{"formula": "PtCu", "sg": "Pmc2₁, no. 26", "case": "(1 1 0)-oriented surface, 11.4 Å thick", "xc": "r2SCAN+SOC", "vacuum work function [eV]": 5.02}
{"formula": "ScOI", "case": "N substituting for O (site 2 of 2) in a sheet, 1 in 8", "xc": "hybrid DFT (HSE06)", "remark": "doubtful", "vacuum work function [eV]": 6.48}
{"formula": "Au₄Ag₃Al", "sg": "P4/mmm, no. 123", "case": "(1 1 0)-oriented surface, 4.2 Å thick", "xc": "optB88-vdW", "vacuum work function [eV]": 5.00}
{"formula": "Sr2Ir", "sg": "Fm-3m", "case": "(110) surface, 12.6 Å film", "xc": "rev-vdW-DF2", "vacuum work function [eV]": 2.97}
{"formula": "PuSb", "sg": "Fm-3m", "case": "(001) surface, 12.3 Å film", "xc": "optPBE-vdW", "vacuum work function [eV]": 4.39}
{"formula": "MgRh₂In", "sg": "Fm3̄m, no. 225", "case": "(1 1 0)-oriented surface, 8.9 Å thick", "xc": "DFT (LDA)", "vacuum work function [eV]": 4.67}
{"formula": "LaCu₂GaGe", "sg": "P4/nmm, no. 129", "case": "(1 0 0)-oriented surface, 6.3 Å thick", "xc": "DFT (r2SCAN)", "vacuum work function [eV]": 3.65}
{"formula": "YTiGe", "sg": "I4/mmm, no. 139", "case": "(1 0 0)-oriented surface, 4.0 Å thick", "xc": "r2SCAN+rVV10", "vacuum work function [eV]": 3.40}
{"formula": "TiZnGa", "sg": "P6̄m2, no. 187", "case": "(112̄0)-oriented surface, 16.7 Å thick", "xc": "rev-vdW-DF2", "vacuum work function [eV]": 4.66}
{"formula": "Ba₂Pt₂Al", "sg": "R3̄m, no. 166", "case": "(112̄0)-oriented surface, 8.7 Å thick", "xc": "HISS", "vacuum work function [eV]": 2.42}
{"formula": "FeIr₂Ni", "sg": "I4̄m2, no. 119", "case": "(1 0 0)-oriented surface, 7.3 Å thick", "xc": "hybrid DFT (HSE06)", "remark": "doubtful", "vacuum work function [eV]": 4.59}
{"formula": "NiZn13", "sg": "C2/m", "case": "(100) surface, 10.4 Å film", "xc": "HISS", "vacuum work function [eV]": 4.56}
{"formula": "FePt₂Ni₈", "case": "slab cut parallel to the (100) plane, ca. 12 Å thick, in the ordered crystal's own setting, outermost Pt sites occupied by Mn", "xc": "hybrid DFT (HSE06)", "vacuum work function [eV]": 3.65}
{"formula": "Ir₂NiO₆", "sg": "P4₂/mnm, no. 136", "case": "(0 0 1)-oriented surface, 9.2 Å thick", "xc": "DFT (r2SCAN)", "remark": "doubtful", "vacuum work function [eV]": 5.30}
{"formula": "PdAgO₂", "sg": "P2/m, no. 10", "case": "(0 0 1)-oriented surface, 19.6 Å thick", "xc": "MS0", "vacuum work function [eV]": 5.36}
{"formula": "Ti₄TaAl₅", "sg": "P2/m, no. 10", "case": "(1 1 0)-oriented surface, 10.3 Å thick", "xc": "v2-sregTM", "vacuum work function [eV]": 3.86}
{"formula": "GaSb", "sg": "I-4m2", "case": "(100) surface, 13.6 Å film", "xc": "HSEsol", "vacuum work function [eV]": 4.40, "experiment": "GaSb (F-43m): work function = 4 eV (single crystal, (100) face, p-type)"}
{"formula": "Sr₆GeN₂", "sg": "C2/m, no. 12", "case": "(1 1 0)-oriented surface, 9.5 Å thick", "xc": "hybrid DFT (HSE06)", "vacuum work function [eV]": 2.43}
{"formula": "Mn2Co2SiGe", "sg": "P-6m2", "case": "(11-20) surface, 4.0 Å film", "xc": "DFT (LDA)", "vacuum work function [eV]": 4.75}
{"formula": "MgSc₃Pd₂", "sg": "P4/mmm, no. 123", "case": "(1 1 0)-oriented surface, 7.1 Å thick", "xc": "DFT-PBEsol", "vacuum work function [eV]": 3.66}
{"formula": "Sr₂SnSb₂", "sg": "P4/mbm, no. 127", "case": "(1 0 0)-oriented surface, 8.2 Å thick", "xc": "hybrid DFT (HSE06)", "vacuum work function [eV]": 2.65}
{"formula": "Ba2CuO3", "sg": "Immm", "case": "(100) surface, 7.5 Å film", "xc": "r2SCAN+rVV10", "vacuum work function [eV]": 2.10}
{"formula": "WPt₅Zn₄", "sg": "P4/mmm, no. 123", "case": "(1 0 1)-oriented surface, 11.0 Å thick", "xc": "hybrid DFT (HSE06)", "vacuum work function [eV]": 4.57}
{"formula": "Ca₂YGa₆", "sg": "P6/mmm, no. 191", "case": "(101̄0)-oriented surface, 6.3 Å thick", "xc": "DFT (r2SCAN)", "vacuum work function [eV]": 3.97}
{"formula": "Ca₂Cu₂Ga", "sg": "C2/c, no. 15", "case": "(0 1 0)-oriented surface, 11.1 Å thick", "xc": "hybrid DFT (HSE06)", "vacuum work function [eV]": 3.12}
{"formula": "HfGeTe", "case": "slab cut parallel to the (100) plane, thickness ≈ 10 Å, Si substituted for the outermost Ge", "xc": "vdW-DF3-opt2", "vacuum work function [eV]": 4.63}
{"formula": "CuNb₂Se₆", "case": "antimony-on-selenium substitution (Sb(Se)) (site 2 of 3) in a sheet, substituted fraction x = 1/18", "xc": "hybrid DFT (HSE06)", "remark": "doubtful", "vacuum work function [eV]": 5.33}
{"formula": "CaIrO₃", "sg": "Pnma, no. 62", "case": "(0 0 1)-oriented surface, 5.3 Å thick", "xc": "DFT (LDA)", "vacuum work function [eV]": 4.62}
{"formula": "CaP3", "sg": "C2/m", "case": "(110) surface, 10.6 Å film", "xc": "hybrid DFT (HSE06)", "vacuum work function [eV]": 4.15}
{"formula": "YGaGe", "sg": "P3m1, no. 156", "case": "(112̄0)-oriented surface, 10.3 Å thick", "xc": "HISS", "remark": "doubtful: the cell's symmetry or starting geometry may have kept it from a lower structure", "vacuum work function [eV]": 4.17}
{"formula": "Ru2RhAl3", "sg": "P4/mmm", "case": "(110) surface, 8.4 Å film", "xc": "DFT (LDA)", "vacuum work function [eV]": 5.00}
{"formula": "Rh₃Ga", "case": "slab cut parallel to the (111) plane, thickness ≈ 13 Å, In substituted for the outermost Ga", "xc": "hybrid DFT (HSE06)", "vacuum work function [eV]": 4.75}